At the HSE06+SOC level, p-type conduction in tetragonal Mg2HgZn2Se5 (No. 119) shows a Seebeck coefficient at 900 K (doping 1e+18 per cm³) of 689 μV/K, a Seebeck coefficient at 900 K (doping 1e+19 per cm³) of 491 μV/K, a Seebeck coefficient at 900 K (doping 1e+20 per cm³) of 296 μV/K and a Seebeck coefficient at 900 K (doping 1e+21 per cm³) of 117 μV/K.
At the r2SCAN level, rhombohedral Y6MoO12 (No. 148) shows a band gap's slope at 300 K of -0.96 meV/K, a band gap's zero point shift of -850 meV, a band gap's shift at 300 K of -1025 meV, a band gap's change from 0 to 300 K of -175 meV and a mean electronic permittivity of 4.50.
At the r2SCAN level, elpasolite Rb2NaErF6 shows a formation energy of -3.6 eV/atom.
According to HSE06, MgCd2Se3 (Imm2) has an electronic permittivity of 5.34, a refractive index of 2.31, a birefringence of 0.010, a reflectance below the gap of 0.157 and an electronic polarisability of 23.3 Å³ per formula unit.
At the r2SCAN level, monoclinic NaAlMo2O8 (No. 15) (evaluated at temperature T = 300 K) shows a lattice thermal conductivity within one 100 nm grain (a) of 2.3 W/(m K), a lattice thermal conductivity within one 100 nm grain (b) of 1.5 W/(m K) and a lattice thermal conductivity within one 100 nm grain (c) of 0.98 W/(m K).
At the r2SCAN+SOC level, orthorhombic Ge5Te4S (No. 44) (remark: The undoped crystal's own electrons and holes change the coefficient by 10 μV/K or more up to 10¹⁹ per cm³ at 600 K and up to 10¹⁹ at 900 K, and the second set's often at heavier doping and lower temperature too. Those values hang on the gap, and on giving electrons and holes the same relaxation time. r2SCAN usually makes a gap too narrow. HSE06 gives these bands a gap of 0.47 eV) shows a undoped Seebeck coefficient (a, 300 K) of 368 μV/K, a undoped Seebeck coefficient (a, 600 K) of 217 μV/K, a undoped Seebeck coefficient (a, 900 K) of 144 μV/K, a undoped Seebeck coefficient (b, 300 K) of -166 μV/K, a undoped Seebeck coefficient (b, 600 K) of 17 μV/K and a undoped Seebeck coefficient (b, 900 K) of 90 μV/K.
According to r2SCAN, wolframite InTaO4 has a specific heat at 300 K of 0.317 J/(g K).
According to PBEsol on HSE06 bands+SOC, conduction electrons in tetragonal GeS2 (No. 122) has a drift mobility at 300 K (a) of 12 cm²/(V s) and a drift mobility at 300 K (c) of 20 cm²/(V s).
According to r2SCAN+SOC, conduction electrons in hexagonal RbSc(SeO3)2 (No. 186) has a Seebeck coefficient at 900 K (doping 1e+18 per cm³) of -815 μV/K, a Seebeck coefficient at 900 K (doping 1e+19 per cm³) of -617 μV/K, a Seebeck coefficient at 900 K (doping 1e+20 per cm³) of -418 μV/K and a Seebeck coefficient at 900 K (doping 1e+21 per cm³) of -218 μV/K.
According to HSE06+SOC, conduction electrons in orthorhombic BaAl2Ge2 (No. 62) has a Seebeck coefficient at 600 K (doping 1e+18 per cm³) of -25 μV/K, a Seebeck coefficient at 600 K (doping 1e+19 per cm³) of -30 μV/K, a Seebeck coefficient at 600 K (doping 1e+20 per cm³) of -66 μV/K and a Seebeck coefficient at 600 K (doping 1e+21 per cm³) of -31 μV/K.
According to HSE06, trigonal Pb2(BO3)Br (No. 150) has an electronic permittivity of 3.85, a refractive index of 1.96, a birefringence of 0.003, a reflectance below the gap of 0.106 and an electronic polarisability of 17.0 Å³ per formula unit.
At the r2SCAN+SOC level, conduction electrons in hexagonal PrAuSn (No. 186) (remark: The undoped crystal's own electrons and holes change the coefficient by 10 μV/K or more up to 10²¹ per cm³ at 300 K, up to 10²¹ at 600 K and up to 10²¹ at 900 K, and the second set's often at heavier doping and lower temperature too. Those values hang on the overlap, and on giving electrons and holes the same relaxation time. r2SCAN can close a real gap. In the DFT code and without spin-orbit coupling, HSE06 gives these bands no gap) shows a Seebeck coefficient at 300 K (doping 1e+18 per cm³) of -19 μV/K, a Seebeck coefficient at 300 K (doping 1e+19 per cm³) of -20 μV/K, a Seebeck coefficient at 300 K (doping 1e+20 per cm³) of -26 μV/K and a Seebeck coefficient at 300 K (doping 1e+21 per cm³) of -42 μV/K.
According to r2SCAN, orthorhombic LaAuO2 (No. 71) (evaluated at temperature T = 600 K) has a frequency below which heat is carried in 100 nm grains (50%) of 58 cm-1 and a frequency below which heat is carried in 100 nm grains (90%) of 249 cm-1.
According to HSE06+SOC, conduction electrons in monoclinic BiScS3 (No. 11) has a highest power factor over relaxation time (300 K) of 8.1 ×10¹⁰ W/(m K² s), a highest power factor over relaxation time (600 K) of 16 ×10¹⁰ W/(m K² s) and a highest power factor over relaxation time (900 K) of 20 ×10¹⁰ W/(m K² s).
At the r2SCAN+U level, majindeite (Mg2Mo3O8) (evaluated at temperature T = 600 K) shows a frequency below which heat is carried (50%) of 84 cm-1 and a frequency below which heat is carried (90%) of 159 cm-1.
At the HSE06+SOC level, p-type conduction in KNO3 phase IV (No. 62) (remark: The holes are so heavy that they may hop rather than move in bands, which the calculation assumes) shows a Seebeck coefficient at 600 K (doping 1e+18 per cm³) of 847 μV/K, a Seebeck coefficient at 600 K (doping 1e+19 per cm³) of 649 μV/K, a Seebeck coefficient at 600 K (doping 1e+20 per cm³) of 450 μV/K and a Seebeck coefficient at 600 K (doping 1e+21 per cm³) of 251 μV/K.